Simulation summary

compound; case; theory; remark; result
pair of neutral S and Ba atoms in vacuum; state: lowest found, energy reference: free atoms; scalar-relativistic PBE0; not checked against measurements; "E_int at R = 0.25 Å 9221.6 eV; E_int at R = 0.3 Å 6111.0 eV; E_int at R = 0.35 Å 4114.9 eV; E_int at R = 0.4 Å 2882.6 eV; E_int at R = 0.45 Å 2095.5 eV; E_int at R = 0.5 Å 1570.8 eV"
pair of neutral P and Nb atoms in vacuum; state: lowest found, energy reference: free atoms; scalar-relativistic ωB97M-V; not checked against measurements; "E_int at R = 1.1 Å 69.77 eV; E_int at R = 1.2 Å 43.68 eV; E_int at R = 1.3 Å 27.15 eV; E_int at R = 1.4 Å 16.42 eV; E_int at R = 1.5 Å 8.861 eV; E_int at R = 1.6 Å 3.794 eV"
pair of neutral Xe and W atoms in vacuum; state: lowest found, energy reference: free atoms; scalar-relativistic LDA; not checked against measurements; "E_int at R = 0.4 Å 8513.0 eV; E_int at R = 0.45 Å 5891.0 eV; E_int at R = 0.5 Å 4216.7 eV; E_int at R = 0.6 Å 2318.4 eV; E_int at R = 0.7 Å 1331.6 eV; E_int at R = 0.8 Å 790.7 eV"
an isolated pair of neutral C and Cs atoms; lowest electronic state found, relative to the separate atoms; scalar-relativistic r2SCAN; not checked against measurements; "E_int at R = 0.15 Å 10719.1 eV; E_int at R = 0.2 Å 6190.8 eV; E_int at R = 0.25 Å 3832.4 eV; E_int at R = 0.3 Å 2526.6 eV; E_int at R = 0.35 Å 1761.9 eV; E_int at R = 0.4 Å 1278.0 eV"
pair of neutral Na and Ni atoms in vacuum; state: lowest found, energy reference: free atoms; scalar-relativistic r2SCAN; not checked against measurements; "E_int at R = 0.15 Å 10416.8 eV; E_int at R = 0.2 Å 5932.3 eV; E_int at R = 0.25 Å 3755.0 eV; E_int at R = 0.3 Å 2511.2 eV; E_int at R = 0.35 Å 1684.7 eV; E_int at R = 0.4 Å 1159.9 eV"
pair of neutral Mg and Cr atoms in vacuum; state: lowest found, energy reference: free atoms; scalar-relativistic Hartree-Fock; not checked against measurements; "E_int at R = 1.6 Å 7.801 eV; E_int at R = 1.8 Å 4.463 eV; E_int at R = 2 Å 2.583 eV; E_int at R = 2.2 Å 1.464 eV; E_int at R = 2.4 Å 0.796 eV; E_int at R = 2.6 Å 0.409 eV"
pair of neutral Kr and Cd atoms in vacuum; state: lowest found, energy reference: free atoms; scalar-relativistic Hartree-Fock; not checked against measurements; "E_int at R = 0.7 Å 870.6 eV; E_int at R = 0.8 Å 536.4 eV; E_int at R = 0.9 Å 329.7 eV; E_int at R = 1 Å 206.7 eV; E_int at R = 1.1 Å 133.8 eV; E_int at R = 1.2 Å 89.24 eV"
pair of neutral C and Os atoms in vacuum; state: lowest found, energy reference: free atoms; scalar-relativistic CCSD(T); "not checked against measurements; lacks spin-orbit coupling, which matters here"; "E_int at R = 1.4 Å -3.380 eV; E_int at R = 1.5 Å -5.357 eV"
pair of neutral Ga and Ag atoms in vacuum; state: lowest found, energy reference: free atoms; scalar-relativistic Hartree-Fock; not checked against measurements; "E_int at R = 0.7 Å 668.2 eV; E_int at R = 0.8 Å 411.1 eV; E_int at R = 0.9 Å 260.4 eV; E_int at R = 1 Å 167.3 eV; E_int at R = 1.1 Å 106.4 eV; E_int at R = 1.2 Å 66.69 eV"
pair of neutral Y and Tl atoms in vacuum; state: lowest found, energy reference: free atoms; scalar-relativistic PBE0; "not checked against measurements; lacks spin-orbit coupling, which matters here"; "E_int at R = 1.8 Å 12.43 eV; E_int at R = 2 Å 5.513 eV; E_int at R = 2.2 Å 2.042 eV; E_int at R = 2.4 Å 0.110 eV; E_int at R = 2.6 Å -0.829 eV"
pair of neutral Ar and Cu atoms in vacuum; state: lowest found, energy reference: free atoms; scalar-relativistic CCSD(T); not checked against measurements; "E_int at R = 1.1 Å 45.62 eV; E_int at R = 1.2 Å 29.63 eV; E_int at R = 1.3 Å 19.07 eV; E_int at R = 1.4 Å 12.18 eV; E_int at R = 1.5 Å 7.737 eV; E_int at R = 1.6 Å 4.916 eV"
pair of neutral Na and As atoms in vacuum; state: lowest found, energy reference: free atoms; scalar-relativistic r2SCAN; not checked against measurements; "E_int at R = 0.2 Å 6958.7 eV; E_int at R = 0.25 Å 4419.9 eV; E_int at R = 0.3 Å 2897.2 eV; E_int at R = 0.35 Å 1965.2 eV; E_int at R = 0.4 Å 1374.6 eV; E_int at R = 0.45 Å 990.1 eV"
pair of neutral W and Au atoms in vacuum; state: lowest found, energy reference: free atoms; scalar-relativistic ωB97M-V; not checked against measurements; E_int at R = 1 Å 311.8 eV
pair of neutral Ga and Kr atoms in vacuum; state: lowest found, energy reference: free atoms; scalar-relativistic CCSD(T); not checked against measurements; "E_int at R = 2.4 Å 0.958 eV; E_int at R = 2.6 Å 0.490 eV; E_int at R = 2.8 Å 0.236 eV; E_int at R = 3 Å 0.100 eV; E_int at R = 3.25 Å 0.019 eV"
pair of neutral Na and Bi atoms in vacuum; state: lowest found, energy reference: free atoms; scalar-relativistic LDA; not checked against measurements; "E_int at R = 0.25 Å 8696.8 eV; E_int at R = 0.3 Å 5598.7 eV; E_int at R = 0.35 Å 3786.0 eV; E_int at R = 0.4 Å 2655.2 eV; E_int at R = 0.45 Å 1905.1 eV; E_int at R = 0.5 Å 1389.9 eV"
pair of neutral Be and Y atoms in vacuum; state: lowest found, energy reference: free atoms; scalar-relativistic r2SCAN; not checked against measurements; "E_int at R = 0.1 Å 10730.7 eV; E_int at R = 0.125 Å 7411.1 eV; E_int at R = 0.15 Å 5354.6 eV; E_int at R = 0.2 Å 3100.9 eV; E_int at R = 0.25 Å 2002.6 eV; E_int at R = 0.3 Å 1384.3 eV"
pair of neutral Cs and Ir atoms in vacuum; state: lowest found, energy reference: free atoms; scalar-relativistic CCSD(T); "not checked against measurements; lacks spin-orbit coupling, which matters here"; "E_int at R = 1.2 Å 136.3 eV; E_int at R = 1.3 Å 86.20 eV; E_int at R = 1.4 Å 54.28 eV; E_int at R = 1.5 Å 33.72 eV; E_int at R = 1.6 Å 20.41 eV; E_int at R = 1.8 Å 6.322 eV"
pair of neutral Zr and Hg atoms in vacuum; state: lowest found, energy reference: free atoms; scalar-relativistic r2SCAN; not checked against measurements; "E_int at R = 0.35 Å 10759.5 eV; E_int at R = 0.4 Å 7409.9 eV; E_int at R = 0.45 Å 5185.5 eV; E_int at R = 0.5 Å 3690.3 eV; E_int at R = 0.6 Å 2014.9 eV; E_int at R = 0.7 Å 1179.3 eV"
pair of neutral H and Lu atoms in vacuum; state: lowest found, energy reference: free atoms; scalar-relativistic LDA; not checked against measurements; "E_int at R = 1.3 Å -0.296 eV; E_int at R = 1.4 Å -1.562 eV; E_int at R = 1.5 Å -2.405 eV"
pair of neutral P and K atoms in vacuum; state: lowest found, energy reference: free atoms; scalar-relativistic CCSD(T); not checked against measurements; "E_int at R = 2 Å 2.075 eV; E_int at R = 2.2 Å 0.753 eV; E_int at R = 2.4 Å -0.188 eV; E_int at R = 2.6 Å -0.687 eV"
pair of neutral O and Na atoms in vacuum; state: lowest found, energy reference: free atoms; scalar-relativistic LDA; not checked against measurements; "E_int at R = 1.3 Å 3.063 eV; E_int at R = 1.4 Å 0.456 eV; E_int at R = 1.5 Å -1.175 eV; E_int at R = 1.6 Å -2.151 eV"
pair of neutral Co and Kr atoms in vacuum; state: lowest found, energy reference: free atoms; scalar-relativistic CCSD(T); not checked against measurements; "E_int at R = 0.35 Å 4382.9 eV; E_int at R = 0.4 Å 3001.7 eV; E_int at R = 0.45 Å 2141.1 eV; E_int at R = 0.5 Å 1572.5 eV; E_int at R = 0.6 Å 879.4 eV; E_int at R = 0.7 Å 515.6 eV"
pair of neutral Ti and Mo atoms in vacuum; state: lowest found, energy reference: free atoms; scalar-relativistic PBE0; not checked against measurements; "E_int at R = 1.2 Å 34.29 eV; E_int at R = 1.3 Å 18.66 eV; E_int at R = 1.4 Å 9.240 eV; E_int at R = 1.5 Å 3.896 eV; E_int at R = 1.6 Å 0.816 eV; E_int at R = 1.8 Å -1.365 eV"
pair of neutral Mg and Ga atoms in vacuum; state: lowest found, energy reference: free atoms; scalar-relativistic PBE0; not checked against measurements; "E_int at R = 1.8 Å 3.731 eV; E_int at R = 2 Å 1.670 eV; E_int at R = 2.2 Å 0.481 eV; E_int at R = 2.4 Å -0.116 eV; E_int at R = 2.6 Å -0.377 eV"